[HSE06 on r²SCAN+rVV10 geometries] a free-standing (110) film of 8 cation layers cut from tetragonal (P42/nmc) Hf0.5Zr0.5O2, indexed on a 3.6 × 3.6 × 5.2 Å cell, Hf and Zr in alternate planes, in-plane lattice relaxed, with areas as cut, bare (remark: not checked against measurements): γ_surf (mean of both faces) = 1.6 J/m², relative energy ΔE referenced to monoclinic P21/c bulk = 451.6 meV per cation, E_rel of the parent crystal (reference: bulk monoclinic P21/c) = 124.8 meV per cation, size of the vacuum-level shift from one face to the other = 0.02 eV